Within DFT-PBEsol, Au1 Ni1 Pd1 Zn3 [I4/mmm] (-1.5% biaxial strain in the (110) plane) is found to have a N(E) within ~0.4 eV of EF of 0.321 states/eV per atom, a ΔE vs. the undeformed cell of 3.019 meV/atom and an avg. in-plane stress (+ = tension) of -2.563 GPa.
HfSeTe [I212121] was studied in RPA@r²SCAN, where its formation energy from the elements equals -0.8 eV/atom.
Within DFT-PBEsol, CoRuAs2 [P21/m] is found to have a formation energy from the elements of -0.3 eV/atom.
Al1 Co3 Mo2 [P4/mmm] (on the lattice of Ti3Mo2Al) was studied in DFT-PBEsol, where its N(E) within ~0.2 eV of EF equals 1.107 states/eV per atom, its spin polarization near the Fermi level equals -33.22 % and its largest atomic spin magnetic moment equals 1.510 μB.
Ta8Ru [I4/mmm] (+1.5% biaxial strain in the (100) plane) was studied in DFT-PBEsol, where its N(E) within ~0.2 eV of EF equals 0.992 states/eV per atom, its ΔE vs. the undeformed cell equals 7.094 meV/atom and its avg. in-plane stress (+ = tension) equals 4.379 GPa.
Co2Pt [P-3m1] was studied in PET-OMat-S (machine-learned potential), where its B0 equals 210 GPa.
Co1 Rh1 Ta1 Zn1 [F-43m] was studied in WC, where its N(E) within ~0.2 eV of EF equals 0.833 states/eV per atom and its mean Fermi speed equals 2.557 10⁵ m/s.
Within vdW-DF-cx, Au3 Ni3 Sn2 [Pm] is found to have a N(E) within ~0.2 eV of EF of 0.537 states/eV per atom.
AlCoNi2C [P4/mmm] was studied in DFT-r2SCAN, where its N(E) within ~0.2 eV of EF equals 0.421 states/eV per atom, its spin polarization near the Fermi level equals -16.97 % and its largest atomic spin magnetic moment equals 1.131 μB.
Within DFT-r2SCAN, MgV3O8 [C2/m] is found to have a ρ of 3.554 g/cc, a mean NN distance of 1.754 Å, a unit-cell parameter a of 8.337 Å, a lattice parameter b of 5.562 Å, a cell length c of 6.152 Å and a β (conventional cell) of 91.57 °. As measured, MgV3O8 (orthorhombic) has a density of 3.39 g/cm³ (observed density).
In3Al2As2Sb3 [R3m] was studied in DFT-PBEsol, where its formation energy from the elements equals -0.1 eV/atom.
Within SCAN, Br1 Cs1 F2 [R-3m] (remark: doubtful: it relaxed to a cell whose proportions differ from the given one's by over 8%) is found to have a formation energy from the elements of -2.0 eV/atom.
Br3 Cl1 Cs2 Ge1 [Immm] was studied in DFT-PBEsol, where its average volume per atom equals 36 Å^3/atom.
Within DFT-r2SCAN, Ag2 Mg1 Se2 Sn1 Te2 [C2] is found to have a conduction-band effective mass of 0.09 m₀.
Hf1 S2 Sn1 Te2 [Imma] (-1.2% biaxial strain in the (001) plane) was studied in DFT-r2SCAN, where its average volume per atom equals 28 Å^3/atom.
Ru4 Ta3 Ti1 [I4/mmm] was studied in DFT-HSE06, where its N(E) within ~0.2 eV of EF equals 0.723 states/eV per atom, its G_VRH equals 96.16 GPa, its Young's modulus E in the Hill approximation equals 257.9 GPa, its second-order elastic constant C11 equals 404.2 GPa, its second-order elastic constant C12 equals 217.3 GPa and its second-order elastic constant C13 equals 206.2 GPa.